compound  system  functional  remark  result
H:Si0.5Ge0.5(100)-(2×1) with both atoms of every dimer singly H-terminated  surface Si atom (bonded to H, Si and Ge, and to C of the adsorbate; 0.1 Å above the adsorbate-free surface's top heavy atom) beside reacted AlMe3 (split into C2H6Al (on Ge) and CH3 (on Si)), adsorption density 0.82 nm⁻²  r2SCAN+rVV10  one random arrangement of the alloy; other products may be lower  Si–H bond length 1.53 Å; bond length d(Si-Si) 2.34 Å; Si–Ge bond length 2.38 Å; r(Si_surf–C_ads) 1.87 Å
bare W(110) surface  Si atom (bonded to H and 3 Cl) of intact adsorbed SiHCl3, adsorption density 0.88 nm⁻²  r2SCAN+rVV10  at best metastable, as a reacted form is lower  Si–H bond length 1.47 Å; distance from Si to its nearest bonded Cl neighbour 2.04 Å; max. Si-Cl bond distance 2.05 Å; perpendicular height above the outermost heavy atom of the adsorbate-free substrate 3.5 Å
amorphous SiO2 with a surface OH density of 4.1 nm⁻²  Si atom (in SiH2; bonded to 2 H, and to 2 O of the surface) of the adsorbed product of the step O-H* + O-SiH2I* → (O)2SiH2* + HI (earlier: SiH2I2 binds at O-H and loses I as HI), adsorption density 0.69 nm⁻²  r2SCAN+rVV10  one small patch, and a learned potential made the glass; the surface is metastable, as it has a lower form; the product may have lower forms  Si–H bond length 1.47 Å; shortest adsorbate–surface Si–O distance 1.63 Å; maximum bond length r_max(Si–O_surf) 1.65 Å; perpendicular height above the outermost heavy atom of the adsorbate-free substrate 0.2 Å
H-terminated Si(100)-(2×1) (one H per dimer atom)  surface Si atom (bonded to H and 2 Si, and to Cl of the adsorbate; level with the adsorbate-free surface's top heavy atom) beside reacted SnCl4 (split into Cl3Sn (on Si) and Cl (on Si)), adsorption density 0.85 nm⁻²  r2SCAN+rVV10  other products may be lower  Si–H bond length 1.49 Å; lower end of the Si–Si bond-length range 2.33 Å; d_max(Si–Si) 2.34 Å; r(Si_surf–Cl_ads) 2.06 Å
bare Ir(111)  Si atom (in SiH; bonded to H, and to 3 Ir of the surface) of reacted SiH3 (split into SiH (on Ir) and 2 × H (on Ir)), coverage 0.98 per nm²  r2SCAN+rVV10  other products may be lower  Si–H bond length 1.48 Å; shortest adsorbate–surface Si–Ir distance 2.28 Å; maximum bond length r_max(Si–Ir_surf) 2.33 Å; perpendicular height above the outermost heavy atom of the adsorbate-free substrate 1.7 Å
pristine (0001) facet of β-phase Si3N4  surface Si atom (bonded to H and 3 N; 0.2 Å below the adsorbate-free surface's top heavy atom) beside reacted EtSH (split into C2H5S (on N and Si) and H (on Si)), adsorption density 0.67 nm⁻²  r2SCAN+rVV10  the surface is metastable, as it has a lower form; other products may be lower  Si–H bond length 1.46 Å; distance from Si to its nearest bonded N neighbour 1.73 Å; max. Si-N bond distance 1.79 Å